First-principles data

Calculations on a surface O atom (bonded to H and Si, and to Hf of the adsorbate; level with the adsorbate-free surface's top heavy atom) beside the adsorbed product of the step O-Hf(OiPr)3* + H2O → O-Hf(OH)(OiPr)2* + iPrOH (earlier: Hf(OiPr)4 monomer binds at O-H and loses OiPr as iPrOH) on hydroxylated α-cristobalite SiO2(101) (single silanols, 4.9 OH/nm²) (coverage 0.61 per nm²) with HSE06 ΔSCF on r2SCAN+rVV10 geometries (remark: its lab check passed, but had no case like this; the product may have lower forms) yield an O 1s core-electron binding energy (CEBE) from the adsorbate-free substrate's vacuum level on a scale anchored to one measured line of 539.43 eV and an O 1s CLS relative to the substrate component of 1.48 eV.
With HSE06 ΔSCF on r2SCAN+rVV10 geometries, we obtain for a surface O atom (bonded to 3 Al, and to Mo of the adsorbate; 0.1 Å below the adsorbate-free surface's top heavy atom) beside the adsorbed product of the step MoF6 → MoF5* + F* on bare α-Al2O3(0001) (coverage 0.73 per nm²) (remark: its lab check passed, but had no case like this; the product may have lower forms; less sure, as electrons probably drifted into a level that the hole pulls down) an O 1s core-electron binding energy (CEBE) from the adsorbate-free substrate's vacuum level on a scale anchored to one measured line of 536.13 eV and an O 1s CLS relative to the substrate component of 0.89 eV.
With PBEsol ΔSCF on r2SCAN+rVV10 geometries, we obtain for a surface O atom (bonded to H and Hf, and to C of the adsorbate; donating an H bond to O; 0.4 Å below the adsorbate-free surface's top heavy atom) beside intact adsorbed butanal on amorphous HfO2 with 6.7 OH per nm² (coverage 0.84 per nm²) (remark: its lab check passed, but had no case like this; one small patch, and a learned potential made the glass; a bond of the surface opens) an O 1s core-electron binding energy (CEBE) from the adsorbate-free substrate's vacuum level on a scale anchored to one measured line of 537.49 eV and an O 1s CLS relative to the substrate component of 2.98 eV.
Calculations on a surface O atom (bonded to 3 Ga; 2.8 Å below the surface's top heavy atom) of clean a-InGaZnO4 slab with HSE06 ΔSCF on r2SCAN+rVV10 geometries (remark: its lab check passed, but had no case like this; one small patch, and a learned potential made the glass) yield an E_B(O 1s) (E_vac = 0, calibrated to one experimental line) of 536.00 eV and an O 1s CLS relative to the substrate component of -0.05 eV.
With HSE06 ΔSCF on r2SCAN+rVV10 geometries, we obtain for an O atom (bonded to H and C, and to Al of the surface) of intact adsorbed acetylacetone (enol) on pristine AlN(10-10) (coverage 1.08 per nm²) (remark: its lab check passed, but had no case like this; at best metastable, as a reacted form is lower) an O 1s core-electron binding energy (CEBE) from the adsorbate-free substrate's vacuum level on a scale anchored to one measured line of 538.88 eV.
Calculations on a surface O atom (bonded to H and Zr; accepting an H bond from O; 0.4 Å above the adsorbate-free surface's top heavy atom) beside intact adsorbed SiMe3(NMe2) on hydroxylated monoclinic ZrO2(-111), with 4.5 bridging OH per nm² (coverage 0.75 per nm²) with r2SCAN ΔSCF on r2SCAN+rVV10 geometries (remark: its lab check passed, but had no case like this; a bond of the surface opens) yield an O 1s core-electron binding energy (CEBE) from the adsorbate-free substrate's vacuum level on a scale anchored to one measured line of 535.35 eV, an O 1s CLS relative to the substrate component of 0.69 eV, an O 1s BE shift from the substrate line (initial-state part only) of -0.36 eV and a final-state contribution to the O 1s core-level shift relative to the substrate peak of 1.05 eV.
With PBEsol ΔSCF on r2SCAN+rVV10 geometries, we obtain for an O atom (bonded to 2 Si of the surface) of reacted N2O (split into N2 (with no bond to the surface) and O (on Si)) on H–Si(111) (one Si–H bond per top-layer atom) (coverage 0.87 per nm²) (remark: other products may be lower) an O 1s core-electron binding energy (CEBE) from the adsorbate-free substrate's vacuum level on a scale anchored to one measured line of 535.86 eV.